Simulation summary

Calculations on C on Si's site next to interstitial H in β-Si3N4 (P63/m) (charge -3) with DFT-r2SCAN (remark: such values missed their lab check) yield an initial-state ΔEB(N 1s), defective minus perfect crystal, for a single atom 1.7 Å from the defect centre (lower signed value of 2 site types there) of -1.21 eV, an initial-state N 1s core-level binding energy shift relative to the pristine crystal for an atom 1.7 Å from the defect center (higher value of 2 inequivalent site types at that distance) of -1.15 eV, an initial-state ΔEB(N 1s), defective minus perfect crystal, for a single atom 2.3 Å from the defect centre (lower signed value of 2 site types there) of -3.69 eV, an initial-state N 1s core-level binding energy shift relative to the pristine crystal for an atom 2.3 Å from the defect center (higher value of 2 inequivalent site types at that distance) of -3.15 eV, an initial-state ΔEB(N 1s), defective minus perfect crystal, for a single atom 3.1 Å from the defect centre (lower signed value of 2 site types there) of -1.65 eV and an initial-state N 1s core-level binding energy shift relative to the pristine crystal for an atom 3.1 Å from the defect center (higher value of 2 inequivalent site types at that distance) of -1.47 eV.

With DFT-r2SCAN, we obtain for Si on Ga's site next to interstitial N in wurtzite GaN (P63mc) (charge 0) (remark: such values missed their lab check) an initial-state N 1s BE shift vs. pristine bulk (one atom, 0.8 Å from defect center) of -0.77 eV, an initial-state ΔEB(N 1s), defective minus perfect crystal, for a single atom 2.0 Å from the defect centre (lower signed value of 2 site types there) of -0.80 eV, an initial-state N 1s core-level binding energy shift relative to the pristine crystal for an atom 2.0 Å from the defect center (higher value of 2 inequivalent site types at that distance) of 0.16 eV, an initial-state N 1s core-level binding-energy shift relative to the perfect crystal, averaged over 2 atoms 2.2 Å from the defect center of 0.40 eV, an initial-state N 1s core-level binding-energy shift relative to the perfect crystal, averaged over 2 atoms 3.3 Å from the defect center of -0.15 eV and an initial-state N 1s core-level binding-energy shift relative to the perfect crystal, averaged over 2 atoms 4.6 Å from the defect center of -0.35 eV.

Calculations on Tc on Al's site in wurtzite AlN (P63mc) (charge 0) with DFT-r2SCAN (remark: such values missed their lab check) yield an initial-state N 1s core-level binding-energy shift relative to the perfect crystal, averaged over 3 atoms 2.0 Å from the defect center of 0.32 eV, an initial-state N 1s BE shift vs. pristine bulk (one atom, 2.2 Å from defect center) of 0.07 eV and an initial-state N 1s BE shift vs. pristine bulk (one atom, 2.6 Å from defect center) of 0.58 eV.

With DFT-r2SCAN, we obtain for the complex formed by carbon on the nitrogen site and a vacancy on the nitrogen sublattice in BN (F-43m) (charge 0) (remark: such values missed their lab check) an initial-state N 1s core-level binding-energy shift relative to the perfect crystal, averaged over 2 atoms 2.2 Å from the defect center of 0.01 eV, an initial-state N 1s core-level binding-energy shift relative to the perfect crystal, averaged over 2 atoms 2.8 Å from the defect center of 0.27 eV, an initial-state N 1s core-level binding-energy shift relative to the perfect crystal, averaged over 2 atoms 3.3 Å from the defect center of 0.28 eV, an initial-state ΔEB(N 1s), defective minus perfect crystal, for a single atom 3.4 Å from the defect centre (lower signed value of 2 site types there) of -0.30 eV, an initial-state N 1s core-level binding energy shift relative to the pristine crystal for an atom 3.4 Å from the defect center (higher value of 2 inequivalent site types at that distance) of 0.28 eV and an initial-state N 1s BE shift vs. pristine bulk (one atom, 3.8 Å from defect center) of 0.28 eV.

Calculations on the complex formed by aluminum on the silicon site and a vacancy on the oxygen sublattice in Si2N2O (Cmc2_1) (charge +1) with DFT-r2SCAN (remark: such values missed their lab check) yield an initial-state ΔEB(N 1s), defective minus perfect crystal, for a single atom 2.1 Å from the defect centre (lower signed value of 2 site types there) of 0.14 eV, an initial-state N 1s core-level binding energy shift relative to the pristine crystal, averaged over 2 atoms at 2.1 Å from the defect center (higher value of 2 inequivalent site types at that distance) of 0.22 eV, an initial-state N 1s BE shift vs. pristine bulk (one atom, 3.2 Å from defect center) of 0.48 eV, an initial-state N 1s BE shift vs. pristine bulk (one atom, 3.4 Å from defect center) of 0.40 eV, an initial-state N 1s core-level binding-energy shift relative to the perfect crystal, averaged over 2 atoms 3.5 Å from the defect center of 1.63 eV and an initial-state N 1s BE shift vs. pristine bulk (one atom, 3.8 Å from defect center) of 1.76 eV.